First-principles data

Neutral Hᵢ in GeC₇ (P4̄3m, no. 215) (64-atom supercell) was studied in DFT (LDA), where its net spin magnetization integrated over the cell equals 1 μB and its largest on-site spin moment equals 0.328 μB.
As_O (next to 1 S) in a sheet of HfZrSeS₃O₂ (-2% in-plane biaxial strain, 25% As doping) was studied in DFT-PBE (remark: doubtful: the moment doesn't fit the electron count, so bands are partly filled on this k-mesh), where its net spin magnetization integrated over the cell equals 0.500 μB and its largest on-site spin moment equals 0.123 μB.
Within DFT-HSE06, Hf_In (site 1 of 2) in InAlSb₂ (Cm, no. 8) (Hf doping level: 12.5%) (remark: doubtful: the k-mesh, or the interpolation on it, may be too coarse) is found to have a net spin magnetization integrated over the cell of 1 μB and a largest on-site spin moment of 0.524 μB.
Within PBE+U, Mn_Li in LiSiNO (Pca2₁, no. 29) (1 in every 8 substituted) is found to have a net spin magnetization integrated over the cell of 4 μB and a largest on-site spin moment of 4.144 μB.